Task: estimate the RPBE on rescaled r2SCAN geometries result for C trapped at a vacancy of Ta in tantalum mononitride (TaN) in P-6m2 (1 N neighboring C, with off-lattice displacement of host N) (remark: not checked against measurements).
Answer: Eb of interstitial C to the vacancy (no ZPE, Eb > 0 for attraction) 2.62 eV and trapping energy of interstitial carbon at the vacancy (positive if trapping is favourable, including r2SCAN zero-point energy) 2.60 eV